DFT results

Task: estimate the GGA-PBEsol result for the (100) face of NiCo2Si6 (#71) (slab thickness = 5.7 Å).
Answer: surface energy per unit area 1.9 J/m2

Q: What does GGA-PBEsol give for the (001) face of ordered Zr0.5Ti0.5O2 (#4) (slab thickness = 15.2 Å)?
A: The surface energy per unit area is 2.3 J/m2.

Task: estimate the r²SCAN result for the (100) surface of Sc3AlN4 (I4/mmm) (11.0 Å film) (remark: doubtful: it includes the strain energy of another functional's geometry).
Answer: surface energy per unit area 1.2 J/m2

Q: What does PET-OMat-S (machine-learned potential) give for the (010) face of InGaAlAs3 (#44) (slab thickness = 6.2 Å)?
A: The surface energy per unit area is 0.6 J/m2.